1. rock-salt barium oxide [#225]: r2SCAN meta-GGA electron density-of-states effective mass 1.19 mₑ, hole DOS mass 3.82 mₑ, minimum CB to CB+1 separation ΔE_min around the CBM 4.11 eV, electron effective mass in the lightest direction 0.51 mₑ, electron effective mass in the heaviest direction 0.51 mₑ, magnitude of the exchange splitting of the conduction band edge 0.00 eV; vs experiment: BaO (phase not stated): electron mass 0.59 m_e (600 K, Hall mobility)
2. trigonal Ge5O(AsO4)6 [#163]: r2SCAN+rVV10 electron density-of-states effective mass 0.44 mₑ, hole DOS mass 8.95 mₑ, minimum CB to CB+1 separation ΔE_min around the CBM 0.40 eV, electron effective mass in the lightest direction 0.44 mₑ, electron effective mass in the heaviest direction 0.46 mₑ, magnitude of the exchange splitting of the conduction band edge 0.00 eV
3. cubic KBaSnTaO6 [#216]: a calculation of effective masses (r2SCAN on HSE06's structure, without spin-orbit coupling) electron density-of-states effective mass 0.82 mₑ, hole DOS mass 7.26 mₑ, mean hole effective mass mh* 2.07 mₑ, minimum CB to CB+1 separation ΔE_min around the CBM 0.38 eV, electron effective mass in the lightest direction 0.40 mₑ, electron effective mass in the heaviest direction 0.40 mₑ
4. monoclinic ordered SrSmGa0.75Al0.25O4 [#8]: r2SCAN meta-GGA electron density-of-states effective mass 0.69 mₑ, hole DOS mass 15.52 mₑ, average hole effective mass (r2SCAN) 11.04 mₑ, minimum CB to CB+1 separation ΔE_min around the CBM 0.22 eV, electron effective mass in the lightest direction 0.58 mₑ, electron effective mass in the heaviest direction 0.98 mₑ
5. orthorhombic GaVI2Br [#62]: r2SCAN+rVV10 electron density-of-states effective mass 1.64 mₑ, hole DOS mass 3.28 mₑ, minimum CB to CB+1 separation ΔE_min around the CBM 0.00 eV, electron effective mass in the lightest direction 0.50 mₑ, electron effective mass in the heaviest direction 7.68 mₑ, magnitude of the exchange splitting of the conduction band edge 0.00 eV
6. monoclinic bismuth scandate: r2SCAN+rVV10 electron density-of-states effective mass 0.55 mₑ, hole DOS mass 5.62 mₑ, minimum CB to CB+1 separation ΔE_min around the CBM 0.68 eV, electron effective mass in the lightest direction 0.37 mₑ, electron effective mass in the heaviest direction 0.76 mₑ, magnitude of the exchange splitting of the conduction band edge 0.00 eV
7. scheelite holmium arsenate: r2SCAN+rVV10 electron density-of-states effective mass 0.46 mₑ, hole DOS mass 7.07 mₑ, minimum CB to CB+1 separation ΔE_min around the CBM 1.60 eV, electron effective mass in the lightest direction 0.46 mₑ, electron effective mass in the heaviest direction 0.51 mₑ, magnitude of the exchange splitting of the conduction band edge 0.00 eV
8. SrCu2O2 [I41/amd]: r2SCAN meta-GGA electron density-of-states effective mass 0.46 mₑ, hole DOS mass 3.44 mₑ, average hole effective mass (r2SCAN) 1.88 mₑ, minimum CB to CB+1 separation ΔE_min around the CBM 0.00 eV, electron effective mass in the lightest direction 0.46 mₑ, electron effective mass in the heaviest direction 0.55 mₑ
9. Cs2PrTe2I [P-3m1]: r2SCAN+rVV10 electron density-of-states effective mass 2.05 mₑ, hole DOS mass 1.87 mₑ, minimum CB to CB+1 separation ΔE_min around the CBM 1.36 eV, electron effective mass in the lightest direction 0.49 mₑ, electron effective mass in the heaviest direction 3.83 mₑ, magnitude of the exchange splitting of the conduction band edge 0.00 eV
10. RbBa3Hf3O8F3 [P4/nmm]: r2SCAN+rVV10 electron density-of-states effective mass 1.01 mₑ, hole DOS mass 3.10 mₑ, minimum CB to CB+1 separation ΔE_min around the CBM 0.00 eV, electron effective mass in the lightest direction 0.37 mₑ, magnitude of the exchange splitting of the conduction band edge 0.00 eV, vertical energy gap from the conduction band edge to the next band up 0.00 eV
11. hexagonal silicon carbide (SiC) [#173]: r2SCAN meta-GGA electron density-of-states effective mass 0.61 mₑ, hole DOS mass 1.54 mₑ, minimum CB to CB+1 separation ΔE_min around the CBM 0.32 eV, electron effective mass in the lightest direction 0.28 mₑ, electron effective mass in the heaviest direction 0.46 mₑ, magnitude of the exchange splitting of the conduction band edge 0.00 eV; vs experiment: SiC (α, P63mc): electron mass 0.6 m_e (averaged effective mass)
12. tetragonal Ba2CaMoO6 [#87]: r2SCAN+rVV10 electron density-of-states effective mass 1.94 mₑ, hole DOS mass 9.82 mₑ, minimum CB to CB+1 separation ΔE_min around the CBM 0.80 eV, electron effective mass in the lightest direction 0.81 mₑ, electron effective mass in the heaviest direction 1.07 mₑ, magnitude of the exchange splitting of the conduction band edge 0.00 eV
13. Cs2Rb3Na2Ag8V5O20 [I-42m]: r2SCAN+rVV10 electron density-of-states effective mass 1.67 mₑ, hole DOS mass 2.92 mₑ, minimum CB to CB+1 separation ΔE_min around the CBM 0.00 eV, electron effective mass in the lightest direction 1.09 mₑ, electron effective mass in the heaviest direction 9.04 mₑ, magnitude of the exchange splitting of the conduction band edge 0.00 eV
14. InGeAsO6 [P321]: r2SCAN+rVV10 electron density-of-states effective mass 0.25 mₑ, hole DOS mass 9.68 mₑ, minimum CB to CB+1 separation ΔE_min around the CBM 2.60 eV, electron effective mass in the lightest direction 0.25 mₑ, electron effective mass in the heaviest direction 0.27 mₑ, magnitude of the exchange splitting of the conduction band edge 0.00 eV
15. Ga2S3 [P-3c1]: r2SCAN+rVV10, without spin-orbit coupling, at 300 K electron density-of-states effective mass 0.43 mₑ, hole DOS mass 4.43 mₑ
16. perovskite YGaO3 [#62]: r2SCAN meta-GGA electron density-of-states effective mass 0.48 mₑ, hole DOS mass 4.76 mₑ, minimum CB to CB+1 separation ΔE_min around the CBM 1.67 eV, electron effective mass in the lightest direction 0.42 mₑ, electron effective mass in the heaviest direction 0.53 mₑ, magnitude of the exchange splitting of the conduction band edge 0.00 eV
17. zircon-type hafnium silicate: r2SCAN meta-GGA electron density-of-states effective mass 10.28 mₑ, hole DOS mass 3.46 mₑ, minimum CB to CB+1 separation ΔE_min around the CBM 0.00 eV, electron effective mass in the lightest direction 1.70 mₑ, electron effective mass in the heaviest direction 16.84 mₑ, magnitude of the exchange splitting of the conduction band edge 0.00 eV
18. monoclinic BaSr2As2S6 [#9]: r2SCAN meta-GGA electron density-of-states effective mass 7.01 mₑ, hole DOS mass 3.73 mₑ, minimum CB to CB+1 separation ΔE_min around the CBM 0.00 eV, electron effective mass in the lightest direction 1.89 mₑ, electron effective mass in the heaviest direction 2.85 mₑ, magnitude of the exchange splitting of the conduction band edge 0.00 eV
19. rhombohedral Mg9Zn2O10(OH)F [#166]: r2SCAN+rVV10 electron density-of-states effective mass 0.40 mₑ, hole DOS mass 3.47 mₑ, minimum CB to CB+1 separation ΔE_min around the CBM 0.12 eV, electron effective mass in the lightest direction 0.34 mₑ, magnitude of the exchange splitting of the conduction band edge 0.00 eV, vertical energy gap from the conduction band edge to the next band up 0.12 eV
20. orthorhombic SbO(AsO4) [#19]: r2SCAN, without spin-orbit coupling, at 300 K electron density-of-states effective mass 0.43 mₑ, hole DOS mass 12.93 mₑ
21. orthorhombic NaLiTe [#62]: r2SCAN meta-GGA electron density-of-states effective mass 0.24 mₑ, hole DOS mass 1.29 mₑ, average hole effective mass (r2SCAN) 0.85 mₑ, minimum CB to CB+1 separation ΔE_min around the CBM 0.61 eV, electron effective mass in the lightest direction 0.24 mₑ, electron effective mass in the heaviest direction 0.24 mₑ
22. tetragonal MgGeTeO6 [#102]: r2SCAN+rVV10 electron density-of-states effective mass 0.33 mₑ, hole DOS mass 1.55 mₑ, minimum CB to CB+1 separation ΔE_min around the CBM 1.51 eV, electron effective mass in the lightest direction 0.32 mₑ, electron effective mass in the heaviest direction 0.35 mₑ, magnitude of the exchange splitting of the conduction band edge 0.00 eV
23. monoclinic Ga(OH)2F [#14]: r2SCAN meta-GGA electron density-of-states effective mass 0.44 mₑ, hole DOS mass 25.18 mₑ, minimum CB to CB+1 separation ΔE_min around the CBM 2.07 eV, electron effective mass in the lightest direction 0.41 mₑ, electron effective mass in the heaviest direction 0.49 mₑ, magnitude of the exchange splitting of the conduction band edge 0.00 eV
24. tetragonal Hf2TiGeO8 [#82]: r2SCAN+rVV10 electron density-of-states effective mass 5.63 mₑ, hole DOS mass 4.13 mₑ, minimum CB to CB+1 separation ΔE_min around the CBM 0.61 eV, electron effective mass in the lightest direction 1.98 mₑ, magnitude of the exchange splitting of the conduction band edge 0.00 eV, vertical energy gap from the conduction band edge to the next band up 0.84 eV
25. rhombohedral neodymium aluminate: r2SCAN, without spin-orbit coupling, at 300 K electron density-of-states effective mass 1.56 mₑ, hole DOS mass 5.52 mₑ
26. tetragonal Na2SrTeI2 [#139]: r2SCAN+rVV10 electron density-of-states effective mass 0.93 mₑ, hole DOS mass 1.95 mₑ, minimum CB to CB+1 separation ΔE_min around the CBM 0.39 eV, electron effective mass in the lightest direction 0.28 mₑ, magnitude of the exchange splitting of the conduction band edge 0.00 eV, vertical energy gap from the conduction band edge to the next band up 1.14 eV
27. monoclinic CaMg7Ni2O10 [#12]: r2SCAN, without spin-orbit coupling, at 300 K electron density-of-states effective mass 4.36 mₑ, hole DOS mass 24.26 mₑ
28. Ag3InF6 [P42/mcm]: r2SCAN+rVV10 electron density-of-states effective mass 0.45 mₑ, hole DOS mass 5.88 mₑ, minimum CB to CB+1 separation ΔE_min around the CBM 2.43 eV, electron effective mass in the lightest direction 0.41 mₑ, electron effective mass in the heaviest direction 0.54 mₑ, magnitude of the exchange splitting of the conduction band edge 0.00 eV
29. triclinic MgTiSnO2(AsO4)2 [#2]: r2SCAN+rVV10 electron density-of-states effective mass 5.60 mₑ, hole DOS mass 17.51 mₑ, minimum CB to CB+1 separation ΔE_min around the CBM 0.00 eV, electron effective mass in the lightest direction 1.52 mₑ, electron effective mass in the heaviest direction 14.67 mₑ, magnitude of the exchange splitting of the conduction band edge 0.00 eV
30. orthorhombic Be2GaPN4 [#62]: r2SCAN, without spin-orbit coupling, at 300 K electron density-of-states effective mass 0.44 mₑ, hole DOS mass 3.06 mₑ
31. monoclinic LiZn2AlS4 [#7]: r2SCAN meta-GGA electron density-of-states effective mass 0.28 mₑ, hole DOS mass 1.55 mₑ, minimum CB to CB+1 separation ΔE_min around the CBM 0.55 eV, electron effective mass in the lightest direction 0.23 mₑ, electron effective mass in the heaviest direction 0.34 mₑ, magnitude of the exchange splitting of the conduction band edge 0.00 eV
32. monoclinic aluminum arsenate (AlAsO4) [#14]: r2SCAN+rVV10 electron density-of-states effective mass 0.45 mₑ, hole DOS mass 1.42 mₑ, minimum CB to CB+1 separation ΔE_min around the CBM 2.58 eV, electron effective mass in the lightest direction 0.37 mₑ, electron effective mass in the heaviest direction 0.59 mₑ, magnitude of the exchange splitting of the conduction band edge 0.00 eV